{"compound": "alpha-Al2O3", "space_group": "R-3c", "system": "Gd on Al's site, neutral", "method": "r²SCAN", "Gd self-force constant along the softest principal axis [eV/Å²]": 15.9, "on-site force constant of Gd along the intermediate principal axis [eV/Å²]": 35.2, "largest eigenvalue of the on-site force-constant matrix of Gd [eV/Å²]": 35.2}